Compound  Space group  Case  Functional  Remark  Result
BaGeN2  Cmce  -  r2SCAN  -  rms displacement u_rms of Ba along [100] at T = 298 K 0.100 Å; root-mean-square displacement of barium atoms along b at 298 K 0.095 Å; rms thermal displacement of Ba atoms parallel to c at 298 K 0.086 Å; rms displacement u_rms of Ge along [100] at T = 298 K 0.072 Å; root-mean-square displacement of germanium atoms along b at 298 K 0.078 Å; rms thermal displacement of Ge atoms parallel to c at 298 K 0.070 Å
beta-gold monoselenide  #12  -  HSE06 with spin–orbit coupling  -  σ/τ in the direction of maximum conductivity at zero doping and T = 300 K 0.26 ×10¹⁸ per Ω m s; σ/τ in the direction of maximum conductivity at zero doping and T = 600 K 2.8 ×10¹⁸ per Ω m s; σ/τ in the direction of maximum conductivity at zero doping and T = 900 K 7.9 ×10¹⁸ per Ω m s; undoped electrical conductivity normalised by relaxation time τ (second principal axis, 300 K) 0.20 ×10¹⁸ per Ω m s; undoped electrical conductivity normalised by relaxation time τ (second principal axis, 600 K) 2.3 ×10¹⁸ per Ω m s; undoped electrical conductivity normalised by relaxation time τ (second principal axis, 900 K) 6.6 ×10¹⁸ per Ω m s
Cs₂HfS₃  #63  -  r²SCAN+rVV10  -  mean onsite force constant of the cesium atoms 29 N/m; mean onsite force constant of the hafnium atoms 274 N/m; mean onsite force constant of the sulfur atoms 114 N/m
monoclinic Cu₂SiS₃  -  -  r2SCAN  signs depend on the cell's orientation  ionic part of the EO coefficient r33 -0.03 pm/V; ionic part of the EO coefficient r11 -0.10 pm/V; ionic part of the EO coefficient r31 -1.60 pm/V; ionic part of the EO coefficient r42 0.64 pm/V; ionic part of the EO coefficient r23 0.03 pm/V; ionic part of the EO coefficient r51 0.68 pm/V
wurtz-kesterite Ag₂ZnSiS₄  -  positive charge carriers (holes)  HSE06 with spin–orbit coupling  -  (S²σ/τ)_max at T = 300 K 9.2 ×10¹⁰ W/(m K² s); (S²σ/τ)_max at T = 600 K 23 ×10¹⁰ W/(m K² s); (S²σ/τ)_max at T = 900 K 30 ×10¹⁰ W/(m K² s)
La₂GaN₃  #15  positive charge carriers (holes)  r²SCAN with spin–orbit coupling  -  (S²σ/τ)_max at T = 300 K 12 ×10¹⁰ W/(m K² s); (S²σ/τ)_max at T = 600 K 24 ×10¹⁰ W/(m K² s); (S²σ/τ)_max at T = 900 K 30 ×10¹⁰ W/(m K² s)
ZnVO₃  #63  -  r²SCAN+U  -  E above hull 5 meV per atom; calculated density 3.92 g/cm^3
NaCaAsO₄  #62  -  HSE06  -  electronic contribution to the dielectric constant 2.57; refr. index 1.60; birefringence 0.015; sub-gap reflectivity R 0.054; electronic polarisability 8.17 Å³ per formula unit